Q: What does HSE06+D3(BJ) give for Ca$_{4}$H$_{2}$F$_{2}$BrCl$_{3}$ in #42 (remark: doubtful)?
A: The hole mass (harmonic mean over directions) is 1.177 m_e.

Task: estimate the MS-B86bl result for the (100) surface of Na5H4F in C2/m (9.7 Å film).
Answer: ionization potential 3.85 eV